Calculations on tetragonal FeWV [P4/nmm] with r2SCAN meta-GGA yield a mean Bader charge on vanadium atoms of 0.80 e, a mean Bader charge on tungsten atoms of -0.43 e and a mean Bader charge on iron atoms of -0.36 e. Calculations on orthorhombic Sn₂NiMg [Cmcm] with r2SCAN meta-GGA yield a DOS at E_F of 0.37 per eV per atom. Calculations on orthorhombic GaCaCsS₃ [Cmcm] with r2SCAN+rVV10 yield a valence-band separation E_v1 − E_v2 of 0.00 eV. With r2SCAN meta-GGA, we obtain for orthorhombic PdY₂La [Cmcm] a cell volume per atom of 29.8 Å3/atom. With r2SCAN+U, we obtain for monoclinic CoCsHP₃O₁₀ [C2] a net magnetization of 0.00 Bohr magnetons per atom. With r2SCAN meta-GGA, we obtain for monoclinic SbP₄O₁₂ [P2₁] a zz component of the Sb electric-field-gradient tensor in its principal axis system of -12.3 ×10²¹ V/m², an electric field gradient asymmetry η at the antimony nucleus of 0.15, an unsigned quadrupole coupling constant (QCC) of Sb of 162 MHz and a highest nuclear quadrupole resonance frequency of antimony of 48.4 MHz. Calculations on orthorhombic GaAu₃Ba₂ [Fmmm] with r2SCAN meta-GGA yield a CIE L* of 79, a CIE a* of -3, a yellowness (b*) of 5 and a chroma (C*_ab) of 6. Calculations on PtTe2Br [C2/m] with HSE06 hybrid DFT yield a computed direct gap E_g^dir of 0.31 eV, a computed E_g (with SOC) of 0.09 eV and a computed lowest direct energy gap with spin–orbit effects of 0.14 eV. Calculations on tetragonal AlGaRh₂Fe₂Ti₂ [P4̄m2] with r2SCAN meta-GGA yield a minimum rhodium–aluminum bond distance d_min of 2.56 Å, a minimum titanium–iron bond distance d_min of 2.56 Å, a minimum titanium–rhodium bond distance d_min of 2.56 Å and a minimum iron–gallium bond distance d_min of 2.57 Å. Calculations on monoclinic RhNi₂Ca₄C₅ [C2/m] with r2SCAN meta-GGA yield an intensity reflection coefficient at 450 nm of 35 %, an intensity reflection coefficient at 550 nm of 39 %, an intensity reflection coefficient at 633 nm of 40 % and an intensity reflection coefficient at 650 nm of 40 %. With r2SCAN meta-GGA, we obtain for tetragonal Pt₂NiFe [P4/mmm] a total DOS at the Fermi energy calculated with SOC of 0.53 per eV per atom and an E_coh (SOC) of 5.16 eV atom⁻¹. Calculations on tetragonal Sn₄Ga₃CuSr₂ [P4̄m2] with r2SCAN meta-GGA yield a computed band gap of 0.00 eV. Calculations on BiGa2IrO8 [Cmmm] with r2SCAN meta-GGA yield a C11 of 481 GPa, a C12 of 30.4 GPa, a C13 of 101 GPa, a C22 of 315 GPa, a C23 of 184 GPa and a C33 of 441 GPa. With r2SCAN meta-GGA, we obtain for monoclinic Ba₂TeO₅ [C2/c] an electron DOS effective mass of 0.59 m_e, an effective density of states in the conduction band at room temperature of 1.1e+19 cm⁻³, an E_CB2 − E_CB1 of 1.61 eV, a m_h* of 5.2 m_e, a valence band DOS mass of 7.0 m_e and a valence band effective density of states N_v at room temperature of 4.6e+20 cm⁻³. With HSE06 hybrid DFT, we obtain for half-Heusler HfIrSb [F-43m] a computed direct gap E_g^dir of 1.66 eV, a computed E_g (with SOC) of 1.51 eV and a computed lowest direct energy gap with spin–orbit effects of 1.51 eV. Calculations on orthorhombic SnNi₄As₃ [Imm2] with r2SCAN meta-GGA yield a reflectance dip wavelength of 440 nm and a reflectivity at the dip of 39 %. With r2SCAN meta-GGA, we obtain for tetragonal ZnPt₄Sr₂Sb₃ [P4̄m2] a total DOS at the Fermi energy calculated with SOC of 0.39 per eV per atom. With r2SCAN meta-GGA, we obtain for monoclinic Ni₂Ce₃Si₄ [C2/m] a formation energy from the elements of -0.81 eV atom⁻¹. Calculations on tetragonal Al₂Ga₂Ca [P4/nmm] with r2SCAN meta-GGA yield a real part of the dielectric function at 633 nm of 12 and an Im(ε) at 633 nm of 31. With r2SCAN meta-GGA, we obtain for CaZn3Al [I4mm] a formation energy from the elements of -0.25 eV atom⁻¹. Calculations on monoclinic Fe₂SrI₈ [C2/m] with r2SCAN+U+rVV10 yield a cell volume per atom of 42.8 Å3/atom. With r2SCAN+rVV10, we obtain for monoclinic MoO₈P₂ [C2/m] a C44 of 71.8 GPa, a C55 of 43.8 GPa, a C66 of 26.4 GPa, a C15 of -14.9 GPa, a C25 of -21.5 GPa and a C35 of -44.9 GPa. Calculations on orthorhombic In₂Sr₅ [Ibam] with r2SCAN meta-GGA yield an electron occupation of the 5s subshell per indium atom of 1.6, an occupied In 5s band center relative to the Fermi level of -4.95 eV, an electron occupation of the 5p subshell per indium atom of 3.8 and an occupied In 5p band center relative to the Fermi level of -0.79 eV. With r2SCAN meta-GGA, we obtain for cubic YK₂IO₆ [Fm3̄m] a hull distance of 0.0 meV per atom, a crystal binding energy relative to isolated atoms of 4.30 eV atom⁻¹, a density of 4.65 g/cc and a formation enthalpy with spin-orbit coupling of -1.878 eV atom⁻¹. Calculations on rhombohedral Cr₈Ta₃Ti [R3m] with r2SCAN meta-GGA yield a Ti 3d PDOS at E_F (states/eV/Ti atom) of 0.45, a Ta 5d PDOS at E_F (states/eV/Ta atom) of 0.39 and a Cr 3d PDOS at E_F (states/eV/Cr atom) of 0.68. Calculations on monoclinic Ni₃MnP₄O₁₆ [Pm] with r2SCAN+U yield a computed band gap of 0.00 eV. With r2SCAN meta-GGA, we obtain for tetragonal Ir₃Co [P4/mmm] a bulk modulus B_0 of 320 GPa. Calculations on orthorhombic PdZnCsF₅ [Imma] with r2SCAN meta-GGA yield an electron occupation of the 5p subshell per cesium atom of 6.0, an occupied Cs 5p band centre relative to the VBM of -7.22 eV, an electron occupation of the 3d subshell per zinc atom of 9.9, an occupied Zn 3d band centre relative to the VBM of -4.98 eV, an electron occupation of the 4d subshell per palladium atom of 8.4 and an occupied Pd 4d band centre relative to the VBM of -2.16 eV. Calculations on orthorhombic Ir₂Sr₃Ge₂ [Pbcm] with r2SCAN meta-GGA yield a formation energy from the elements of -0.63 eV atom⁻¹. With r2SCAN+rVV10, we obtain for triclinic C₉H₈F₇NSi [P1̄] a formation energy from the elements of -0.74 eV atom⁻¹. Calculations on tetragonal Rh₄ScLa₂As₃ [P4̄m2] with r2SCAN meta-GGA yield an intensity reflection coefficient at 450 nm of 51 %, an intensity reflection coefficient at 550 nm of 44 %, an intensity reflection coefficient at 633 nm of 45 % and an intensity reflection coefficient at 650 nm of 46 %. Calculations on RbTlCeCl6 [P-31c] with r2SCAN+rVV10 yield a cell volume per atom of 33.9 Å3/atom.